SiC (F-43m), Si vacancy at the Si core of the 90° Shockley partial, Burgers vector 1/6⟨112⟩, line along ⟨110⟩, glide plane (111), core structure: glide set, with the double-period reconstruction, one defect per 12.3 Å of line by r2SCAN meta-GGA (remark: not checked against measurements; a neighbour fills the vacancy at the core or in the bulk) → ε(+2/+1) − E_VBM,bulk at the core 0.79 eV, ε(+1/0) − E_VBM,bulk at the core 1.23 eV
Si (No. 227), interstitial Cl at the full screw dislocation core, Burgers vector 1/2⟨110⟩, line along ⟨110⟩, core structure: glide set, reconstructed with a double period, one defect per 15.4 Å of line by r2SCAN meta-GGA (remark: not checked against measurements) → charge transition level ε(+1/0) in the bulk, relative to the VBM 0.74 eV